At the harmonic transition-state theory on rev-vdW-DF2 level, AlH(CH3)2* + TiCl4* -> AlH(CH3)2Cl* + TiCl3* on γ-TiAl(110) with Al termination (remark: this method missed its lab check on barriers; a bond is so stretched that an adsorbate may be little more than its pieces) shows a log10 of the backward rate constant in s⁻¹ (300 °C, per site at unit coverages) of 8.4. At the harmonic transition-state theory on optB88-vdW//rev-vdW-DF2 level, CH2CH* → CH2* + CH* on Si-terminated TaSi2(10-12) (remark: the same calculation in rev-vdW-DF2 missed its lab check on barriers; the surface itself rearranges) shows a log10 of the backward rate constant in s⁻¹ (300 °C, per site at unit coverages) of 3.0.